DFT results

(0001)-oriented ZnNiGe2O6 surface (space group R3) | DFT-r2SCAN | surface energy: 0.88 J/m^2